Calculated properties

| formula | symmetry | case | theory | remark | result |
|---|---|---|---|---|---|
| cubic iridium | Fm-3m | N interstitial (N$_{i}$), lowest-energy site, N coordinated by 4 Ir | DFT-r2SCAN | rough, from a coarse k-mesh | defect relaxation volume 11.4 Å^3 |
| adsorbed SiC on the Ru/Si-terminated (110) surface of CsCl-type RuSi | - | - | rev-vdW-DF2 | - | q$_{ads}$ (Bader) -0.98 e; work function change upon adsorption at one adsorbate per 0.97 nm² 0.02 eV; largest harmonic frequency of the adsorbed species 987 cm^-1 |
| 4H-SiC | P63mc | interstitial Al, in the lowest form on its migration path | DFT-r2SCAN | not checked against measurements | lowest principal value of the force dipole tensor at defect charge q = +3, Fermi level at the top of the valence band (positive when it dilates the crystal) 7.3 eV; intermediate principal component of the defect elastic dipole in charge state +3, Fermi energy at the valence-band maximum, positive for a defect that expands the host 21.0 eV; maximum principal elastic dipole, charge +3, E$_{F}$ − E$_{VBM}$ = 0 (positive for expansion) 21.0 eV |
| oxygen vacancy (V_O) close to the interface between amorphous HfO$_{2}$ and amorphous InGaZn$_{4}$O$_{7}$ | - | 1.8 Å into the amorphous HfO2 from interface 1, total charge 0, reaction: the O vacancy + H2 → 2 H on its cations | r2SCAN+rVV10 | one path at one site in one model; may include a change elsewhere in the stack; not checked against measurements | reverse energy barrier 1.48 eV |
| cubic aluminium | Fm-3m | (111) coherent twin boundary, ε$_{⊥}$ = +3% (tension positive), energies as enthalpies at the resulting constant normal stress | RPBE on r2SCAN geometries | not checked against measurements | fault energy per unit area 43.1 mJ/m² |
| reaction chd* → cyclo[CH2CHCHCHCHCH]* + H* on Si-terminated TiSi(210) (axes b < c < a) | - | chd: 1,3-cyclohexadiene | rev-vdW-DF2 | not checked against measurements | reaction energy at infinite separation of the adsorbed species 0.32 eV |
| dissociation of adsorbed BN(CH$_{3}$)$_{2}$ into adsorbed N(CH$_{3}$)$_{2}$ and B on W(110) | - | - | r2SCAN+rVV10//rev-vdW-DF2 | not checked against measurements | reaction energy at infinite separation of the adsorbed species 0.35 eV |
| OH adsorbed on O-precovered Rh(111) with 7.9 O atoms per nm² | - | cell cross-section 1.01 nm^2 | rev-vdW-DF2 | the layer rearranges into a higher form than its reference, and a lower one may exist; the search may have missed a lower arrangement of the layer | shortest O–Rh bond length between adsorbate and surface 2.09 Å; r(O–H) within the adsorbate 0.98 Å |
| orthorhombic nickel monosilicide | Pnma | Sn-on-Ni substitution (Sn$_{Ni}$) | DFT-PBEsol | not checked against measurements | ΔE^f (hydrostatic, ΔV/V$_{0}$ = -1.5%) 272 meV; ΔE^f (hydrostatic, ΔV/V$_{0}$ = +1.5%) -264 meV; strain-induced change in formation energy, (001) biaxial strain of -2% 493 meV; strain-induced change in formation energy, (001) biaxial strain of +2% -510 meV; change in defect formation energy at -1% strain under uniaxial stress along [100] 40 meV; change in defect formation energy at +1% strain under uniaxial stress along [100] -41 meV |
| amorphous indium gallium zinc oxide with an atomic ratio of In:Ga:Zn = 1:3:6 | - | In atom (bonded to 5 O at 2.05 to 2.19 Å), quenched, defect-free, sample ID 3 | HSE06 on r2SCAN geometries | such values missed their lab check, which had only other elements; a learned potential made the glass | indium-115 quadrupolar coupling C_Q -146 MHz |
| hydroxylated (101) surface of α-cristobalite SiO$_{2}$, 4.9 OH nm⁻², all single silanols | - | reaction O-WF5* + NH3 → O-WF4(NH2)* + HF (co-reactant's ligand exchange; following O-H* + WF6 → O-WF5* + HF; the grafted W is bonded to one O of the surface), periodic surface cell, 1.63 nm² | transition-state theory on ωB97M-V//r2SCAN+rVV10 | r2SCAN+rVV10 missed its lab check on barriers; a higher saddle may lie on the way; a lower path may exist; the products lie above the transition state | log10 of the number of barrier crossings per second per free site from the gas at 1 Torr, 100 °C -5.7; log10 of the number of barrier crossings per second per free site from the gas at 1 Torr, 200 °C -4.3; log10 of the number of barrier crossings per second per free site from the gas at 1 Torr, 300 °C -3.4; log10 of the number of barrier crossings per second per free site from the gas at 1 Torr, 400 °C -2.7; log10 of the rate constant in s⁻¹ from the adsorbed state at 100 °C -3.3; log10 of the rate constant in s⁻¹ from the adsorbed state at 200 °C 0.1 |
| B3 aluminium antimonide | - | Sn-on-Sb substitution (Sn$_{Sb}$), 1×10²⁰ cm⁻³ of defects in the -1 charge state, neglecting phonon-carrier scattering | HSE06 (partly with r2SCAN force constants) + T-matrix and Boltzmann transport | the same calculation in r2SCAN missed its lab check on dopants that give free carriers; the defect's scattering is probably a little low; the change in the bonds probably reaches beyond the atoms calculated | relative lowering of the 300 K lattice thermal conductivity 18 %; added lattice thermal resistivity Δ(1/κ$_{L}$) at 300 K 3.3 m K/kW |
| interstitial H near the interface of monoclinic HfO2(001) on amorphous SiO2 | - | 0.5 Å into the amorphous SiO2 from interface 2, bonded to 1 O at charge +1, bonded to 2 Hf at charge -1 | DFT-HSE06 | one site in one model; a metastable level; the H stays a proton, with its electrons on the stack's own atoms; this method missed its lab check; includes rebonding | ε$_{opt}$(-1→0) above the m-HfO$_{2}$ VBM 0.52 eV; reorganization energy in the final charge state, q = -1 → 0 2.81 eV; ΔQ (0/-1) 7.7 amu^½ Å |
| Si(100)-(2×1):Cl with one Cl per dimer atom | - | reaction Cl* + GeH4 → H* + GeH3Cl, simulation cell cross-section 1.18 nm² | ωB97M-V//r2SCAN+rVV10 with a CCSD(T) cluster correction | not checked against measurements | ΔE, separated reactants → adsorbed products 0.12 eV; reaction energy from the separated reactants to the separated products 0.24 eV |
| monoclinic ordered Hf$_{0.5}$Zr$_{0.5}$O$_{2}$ | Pc | H-vacancy pair (H$_{i}$–Vac$_{O}$), polar orthorhombic phase, Hf and Zr in alternate (001) planes, charge -3, at a 3-fold site of O, C1 symmetry, local vibrational mode: the highest of 3 | HSE06 at r2SCAN's lattice | - | harmonic frequency calculated in the 96-atom host supercell with one k-point 1590 cm^-1 |
| gas-phase fragmentation of the loose ion–neutral complex CHFClBr⁻ to H⁻ + CFClBr | - | - | ωB97M-V//ωB97X-D3(BJ) | not checked against measurements | 0 K dissociation energy 4.39 eV |